r²SCAN predicts that tetragonal Sc$_{2}$CuIn [P4/mmm, No. 123] has a density of 5.661 g/cm³, a mean distance to the nearest neighbour of 2.885 Å, a lattice constant a of 3.331 Å, a lattice constant c of 7.091 Å and a mean distance from the Cu site to its 8 nearest neighbours of 2.815 Å. PET-MAD-S 1.6+D3(BJ) (machine-learned potential) gives cubic ordered InP$_{0.875}$As$_{0.125}$ [F$\bar{4}$3m, No. 216] a bulk modulus of 65 GPa.